formula & space group & case & method & remark & result \\
\hline
ordered Hf0.75Zr0.25O2 & P-42m, no. 111 & - & DFT (PBE) & - & calculated smallest direct gap 4.492 eV \\
Ta3VO10 (tantalum vanadium oxide) & Amm2, no. 38 & (001) plane strained biaxially by -0.8% & r2SCAN meta-GGA & - & energy relative to the unstrained cell 1.179 meV/atom; mean in-plane stress, positive in tension -1.463 GPa \\
Ge1 O7 Si1 Y2 & Cm, no. 8 & - & MACE-MPA-0 (machine-learned potential) & - & lowest optical phonon at the zone centre (negative if imaginary) 98.35 cm⁻¹ \\
CaPbZr2S6 (calcium lead zirconium sulfide) & Pmm2, no. 25 & - & r2SCAN meta-GGA & doubtful: it relaxed to a cell whose proportions differ from the given one's by over 8% & formation energy -1.56 eV/atom \\
AlIn2GaO6 & R3 & on the lattice of ScIn2GaO6 & MACE-MPA-0 (machine-learned potential) & without LO-TO splitting & highest zone-center phonon frequency 563 cm-1 \\
CoPd3Si8 (cobalt palladium silicide) & Pmmm, no. 47 & - & RPBE & - & density of states within about 0.4 eV of the Fermi level 0.248 states/eV per atom \\
ordered InSe0.75S0.25 & - & 2D sheet, strained +1.6% along both in-plane axes & r2SCAN meta-GGA & - & mean electron effective mass 0.20 m_e \\
CdZn11 intermetallic & Pmm2, no. 25 & - & DFT (PBE) & doubtful & density of states within about 0.4 eV of the Fermi level 0.253 states/eV per atom \\
GaAlS3 (gallium aluminum sulfide) & Imma, no. 74 & - & PET-OMat-S (machine-learned potential) & - & volume 18.5 Å³/atom \\
Mg6ZnO7 (magnesium zinc oxide) & R-3m, no. 166 & +1.6% uniaxial strain parallel to [0001] & DFT (PBE) & - & hole mass (harmonic mean over directions) 1.524 m_e; energy relative to the unstrained cell 2.260 meV/atom; uniaxial stress, positive in tension 4.929 GPa \\
ordered Al0.5InGa0.5AsBi & Pmm2, no. 25 & - & DFT (PBEsol) & - & lowest optical phonon at the zone centre (negative if imaginary) 23.91 cm⁻¹ \\
S1 Se1 W1 & - & 2D sheet, strained +1.2% along both in-plane axes & WC & - & calculated band gap 1.61 eV \\
anduoite (ruthenium diarsenide) & - & - & DFT (PBE) & - & shear modulus (Hill average) 104.9 GPa; Young's modulus (Hill average) 254.6 GPa \\
YAl2Si2 (yttrium aluminum silicide) & P-3m1, no. 164 & -1.2% uniaxial strain parallel to [1-100] & r2SCAN meta-GGA & - & density of states within about 0.2 eV of the Fermi level 0.310 states/eV per atom; energy relative to the unstrained cell 1.059 meV/atom; uniaxial stress, positive in tension -1.380 GPa \\
ordered Ga0.75Al0.25P & Amm2, no. 38 & under 6 GPa & DFT-LDA & doubtful & mean electron effective mass 0.40 m_e \\
B2 cobalt monoaluminide & Pm-3m, no. 221 & - & MACE-MPA-0 (machine-learned potential) & without LO-TO splitting & highest zone-center phonon frequency 289 cm-1 \\
Ge2 Si2 Ti3 V1 & Pm, no. 6 & (010) plane strained biaxially by +1.2% & vdW-DF-cx & - & volume 15.2 Å³/atom \\
ZnSn5O6 (zinc tin oxide) & P4mm, no. 99 & - & rev-vdW-DF2 & - & calculated smallest direct gap 1.312 eV \\
Ba2SnTiO6 (barium tin titanium oxide) & P4mm, no. 99 & - & DFT (PBEsol) & - & calculated band gap 2.15 eV \\
ordered Mg0.25Cd0.25Zn0.5S & P3m1, no. 156 & +1.5% uniaxial strain parallel to [11-20] & DFT (PBE) & - & volume 22.4 Å³/atom \\
InScSe3 & - & sheet & HSEsol & - & calculated band gap 1.99 eV \\
ordered Sn0.125Ge0.25Si0.625 & P3m1, no. 156 & (0001) plane strained biaxially by +0.8% & revTPSS & - & volume 22.1 Å³/atom \\
scandium trichloride & - & 2D sheet, lattice fixed to that of FeCl3 & DFT-LDA & - & mean electron effective mass 1.04 m_e \\
Cl2 Li5 P1 S4 & Amm2, no. 38 & -0.75% uniaxial strain parallel to [010] & DFT (PBE) & - & hole mass (harmonic mean over directions) 1.428 m_e; energy relative to the unstrained cell 0.138 meV/atom; uniaxial stress, positive in tension -0.305 GPa \\